Computed values

ilmenite-type TiSnO3 [R-3] | G0W0@r2SCAN (with r2SCAN's spin-orbit coupling added) | computed Eg^dir (G0W0+SOC) 3.27 eV | computed ΔEg (direct minus fundamental, SOC-corrected G0W0) 0.43 eV
K₃SbTe₃Se [#160] | G0W0@r2SCAN (with r2SCAN's spin-orbit coupling added) | computed Eg^dir (G0W0+SOC) 1.75 eV | computed ΔEg (direct minus fundamental, SOC-corrected G0W0) 0.00 eV
LaIrS₃ [#62] | G0W0@r2SCAN (with r2SCAN's spin-orbit coupling added) | computed Eg^dir (G0W0+SOC) 1.62 eV | computed ΔEg (direct minus fundamental, SOC-corrected G0W0) 0.10 eV
Ga3SbSeS2 [Cm] | G0W0@r2SCAN (with r2SCAN's spin-orbit coupling added) | computed Eg^dir (G0W0+SOC) 1.33 eV | computed ΔEg (direct minus fundamental, SOC-corrected G0W0) 0.23 eV
Sc₃Al₅O₁₂ [#230] | G0W0@r2SCAN | computed Eg^dir (G0W0+SOC) 7.08 eV | computed ΔEg (direct minus fundamental, SOC-corrected G0W0) 0.04 eV
BF3 [P21/c] | G0W0@r2SCAN | computed Eg^dir (G0W0+SOC) 14.58 eV | computed ΔEg (direct minus fundamental, SOC-corrected G0W0) 0.11 eV
dibismuth triselenide (Bi₂Se₃) [#12] | G0W0@r2SCAN (with r2SCAN's spin-orbit coupling added) | computed Eg^dir (G0W0+SOC) 0.93 eV | computed ΔEg (direct minus fundamental, SOC-corrected G0W0) 0.01 eV
Ba₂Bi₂O₇ [#74] | G0W0@r2SCAN (with r2SCAN's spin-orbit coupling added) | computed Eg^dir (G0W0+SOC) 1.99 eV | computed ΔEg (direct minus fundamental, SOC-corrected G0W0) 0.26 eV
LiBi2VO6 [Cc] | G0W0@r2SCAN (with r2SCAN's spin-orbit coupling added) | computed Eg^dir (G0W0+SOC) 3.87 eV | computed ΔEg (direct minus fundamental, SOC-corrected G0W0) 0.03 eV
Cs₂HgSnTe₄ [#121] | G0W0@r2SCAN (with r2SCAN's spin-orbit coupling added) | computed Eg^dir (G0W0+SOC) 2.08 eV | computed ΔEg (direct minus fundamental, SOC-corrected G0W0) 0.59 eV
BaTiS3 [Pnma] | G0W0@r2SCAN (with r2SCAN's spin-orbit coupling added) | computed Eg^dir (G0W0+SOC) 1.11 eV | computed ΔEg (direct minus fundamental, SOC-corrected G0W0) 0.00 eV
Bi₂CdS₄ [#12] | G0W0@r2SCAN (with r2SCAN's spin-orbit coupling added) | computed Eg^dir (G0W0+SOC) 1.75 eV | computed ΔEg (direct minus fundamental, SOC-corrected G0W0) 0.18 eV
Ba₅(BO₃)₃Cl [#20] | G0W0@r2SCAN (with r2SCAN's spin-orbit coupling added) | computed Eg^dir (G0W0+SOC) 6.34 eV | computed ΔEg (direct minus fundamental, SOC-corrected G0W0) 0.13 eV
NaBiO₂ [#15] | G0W0@r2SCAN (with r2SCAN's spin-orbit coupling added) | computed Eg^dir (G0W0+SOC) 2.55 eV | computed ΔEg (direct minus fundamental, SOC-corrected G0W0) 0.00 eV
Al2Ge2TeSe [R3m] | G0W0@r2SCAN (with r2SCAN's spin-orbit coupling added) | computed Eg^dir (G0W0+SOC) 1.76 eV | computed ΔEg (direct minus fundamental, SOC-corrected G0W0) 0.05 eV
divanadium pentoxide (V₂O₅) [#12] | G0W0@r2SCAN | computed Eg^dir (G0W0+SOC) 3.29 eV | computed ΔEg (direct minus fundamental, SOC-corrected G0W0) 0.14 eV